Simulation summary

MACE-MPA-0 (machine-learned potential) run on Pt6AgIn (P4/mmm), -1% biaxial strain in the (110) plane finished: volume per atom = 16 Å³ per atom